Lithium replacing calcium in Ca2MgCu3Sn4 (C222, #21) (1 in 6) was studied in hybrid DFT (HSE06) (remark: doubtful: the cells may differ in a second way, such as a distortion that only some of them made, so their differences needn't come from the stated change), where its ΔE_sub equals 1.63 eV.
Zinc replacing boron in cubic BAs (F-43m, #216) (1 in 16) was studied in hybrid DFT (HSE06) (remark: doubtful: it includes the strain energy of another functional's geometry), where its ΔE_sub equals 1.99 eV.
Iodine replacing selenium (site 4 of 7) in NbW3Se7Te (P3m1, #156) (1 in 21) was studied in r2SCAN+D3(BJ), where its ΔE_sub equals 0.23 eV.
Within DFT (r2SCAN), nitrogen replacing sulfur (site 1 of 6) in MgCd2S3 (P3m1, #156) (1 in 18) is found to have a ΔE_sub of 4.13 eV.